First-principles data

## monoclinic HfO2 (P21/c), B on the Hf site, charge -1, atom: Hf with 7 O at 2.00 to 2.30 Å and 1 B at 2.55 Å, 2.6 Å from the defect
r2SCAN results
ground-state q_Bader(Hf): 2.61 e
Bader charge difference Δq of Hf (defective minus pristine crystal): -0.04 e